Al4AsSb3 (R3m) / r²SCAN / mean electron effective mass 0.14 electron masses